Calculations on a regular silicon-silicon bond with extra nitrogen close to the interface between SiO<sub>2</sub> and Si(001) (model 3) (in the silicon, 1.6 Å away from interface 1) with HISS (remark: one site in one model; shallow levels aren't counted; the defect moves or rebonds away from this site; its rebonding leaves an atom further out short of a bond) yield a thermodynamically stable charge state with the Fermi level at the Si valence band maximum of 1 e and a defect charge state with the Fermi level at the Si conduction band edge of -1 e.